Computed values

crystal  symmetry  system  theory  remark  result
amorphous Ga2O3  -  Ga atom (neighbours O at 1.86, 1.87, 1.88 and 1.92 Å; nearest metal Ga at 2.87 Å; 2.36 Å from the defect) at an O vacancy holding two H (charge +1; as one H on metal and a hydroxyl; the missing O was bonded to 3 Ga; nearest metals Ga at 2.0 Å, Ga at 2.2 Å, Ga at 2.6 Å, Ga at 2.7 Å and Ga at 2.9 Å)  HSE06 on r²SCAN geometries  a learned potential made the glass; this form is never the stable one in HSE06  s-like net spin within the atom's PAW radius 0.010 electrons; α minus β p-electron population in the atom's PAW sphere 0.011 electrons; d spin density integrated over the atom's PAW sphere 0.008 electrons
amorphous 2:2:1 indium-gallium-zinc oxide  -  O atom (bonded to 2 In and 1 Ga; 3.91 Å from the defect) at interstitial H (charge -1; as a hydroxyl; nearest metals In at 2.6 Å, In at 2.6 Å, In at 2.7 Å, Ga at 2.8 Å and In at 2.8 Å)  HSE06 on r²SCAN geometries  such values missed their lab check; a learned potential made the glass; it may ionize in a larger cell; metals trap two of the electrons, and in HSE06 such forms are almost never as stable as charge +1  ¹⁷O C_Q 3.13 MHz
substitutional F atom in the topmost atomic layer of the stepped Rh(211) surface  -  F shifts off the site during geometry optimization  BEEF-vdW on rescaled rev-vdW-DF2 geometries  the same calculation in rev-vdW-DF2 missed its lab check on pure metals  formation energy of substitutional F on the Rh site relative to HF(g) − 1/2 H2(g) and Rh(s) -0.02 eV; solute segregation energy (zero at the corresponding site 4.5 Å deep, negative where this site is more stable) -3.52 eV
InGaZnO4  #10  defect pair of hafnium replacing indium and a missing indium atom, ordered cation distribution, stable (not metastable) configuration for each charge state  DD-r²SCAN  not checked against measurements  minimum eigenvalue of the elastic dipole tensor P(q = -2), electron chemical potential at the VBM (positive for a defect that expands the host) -2.0 eV; median eigenvalue of Pij for q = -2 and EF = Ev (positive = lattice expansion) 0.3 eV; largest principal value of the elastic dipole tensor in charge state -2 with the Fermi level at the VBM (positive for lattice expansion) 1.4 eV
gaseous chlorodimethylaluminium dimer ([AlMe2Cl]2)  -  Al atom (bonded to 2 C and 2 Cl; one of 2 alike), molecule in vacuo  PBEsol ΔSCF on r²SCAN+rVV10 geometries  its lab check passed, but lacked some of these elements  Al 2p3/2 chemical shift referenced to the aluminum atom bonded to 3 Cl in the free AlCl3 molecule -2.47 eV
Mo single atom on pristine 1T-phase PtSe2 monolayer, free-standing  -  -  RPBE on r²SCAN+rVV10 geometries  not checked against measurements; a trap on the path costs more to leave  cross-layer diffusion barrier starting at the landing site 0.02 eV
dissociative attachment of an electron to the isolated 1:1 pyridine adduct of MoO2Cl2 to give the MoO2Cl2⁻ anion and free pyridine  -  py: pyridine  r²SCAN-D4//ωB97X-D3(BJ)  not checked against measurements  thermodynamic threshold energy at 0 K -1.62 eV
La-substituted wurtzite Al0.83Sc0.17N (12.5% cation-site substitution)  -  zero external stress, random alloy modelled by one Al34Sc8La6N48 SQS, no domain walls  DFT-LDA  not checked against measurements  elastic constant C11 247 GPa; elastic constant C12 140 GPa; elastic constant C13 120 GPa; elastic constant C33 224 GPa; elastic constant C44 74 GPa
unsupported 12-cation-layer (001) slab cleaved from ferroelectric o-Hf0.5Zr0.5O2 (Pca21)  -  c-axis polarization, alternating hafnium and zirconium planes, uptake of 1 OH⁻ per 26 Å² on the positive face and as many H⁺ on the negative face  r²SCAN+rVV10  not checked against measurements  (d_1,2 − d_bulk)/d_bulk for cation planes numbered from the +P face -4.0 %; (d_2,3 − d_bulk)/d_bulk for cation planes numbered from the +P face -0.6 %; (d_3,4 − d_bulk)/d_bulk for cation planes numbered from the +P face -0.4 %; (d_4,5 − d_bulk)/d_bulk for cation planes numbered from the +P face -0.2 %; (d_5,6 − d_bulk)/d_bulk for cation planes numbered from the +P face -0.2 %; (d_6,7 − d_bulk)/d_bulk for cation planes numbered from the +P face -0.1 %
CH2CNHCH(a) → CH2CNHC(a) + H(a) on CoSi(100)-Co/Si  -  -  harmonic transition-state theory on r²SCAN+rVV10//rev-vdW-DF2  the same calculation in rev-vdW-DF2 missed its lab check on barriers; the slab's lower magnetic state isn't used  log10 k_fwd (s⁻¹) at 200 °C 5.7; log10 k_fwd (s⁻¹) at 300 °C 7.0; log10 k_fwd (s⁻¹) at 400 °C 7.9; base-10 logarithm of the per-site reverse rate constant in s⁻¹ at 300 °C and unit coverages 11.2
WC  P-6m2  free-standing 4.12 nm thick (0001) film, 29 atomic layers, both faces W-terminated, 300 K, current along [1-100]  PBEsol + non-self-consistent spin-orbit coupling on rescaled r²SCAN geometries  not checked against measurements  ballistic conductance per unit width 17.6 G₀/nm; ballistic conductance per unit cross-sectional area 0.333 ×10¹⁵ S/m²; conductance per unit cross section relative to bulk in the ballistic limit 1.12; (σ/τ)/(σ/τ)_bulk at equal constant τ 1.06
amorphous Si3N4 surface with 4.3 NH2 nm⁻² and 4.3 NH nm⁻²  -  HfI4 adsorbed on a full inhibitor layer of acetic acid (bound by AcOH + NH2* → C2H3O2* + NH3; 4.3 per nm²), less one molecule per cell,, 1.16 nm² periodic slab model  transition-state theory on r²SCAN+rVV10  not checked against measurements; one patch of a glass that a learned potential made; the slab has a lower form; with estimated vibrations  Ea(molecular desorption, 250 °C) in the Arrhenius rate law 1.87 eV; log₁₀ of the Arrhenius prefactor for desorption of the intact molecule, in s⁻¹, at 250 °C 18.7; log10 of the rate coefficient for molecular desorption in s⁻¹ at 150 °C -3.6; log10 of the rate coefficient for molecular desorption in s⁻¹ at 250 °C 0.6; log10 of the rate coefficient for molecular desorption in s⁻¹ at 350 °C 3.5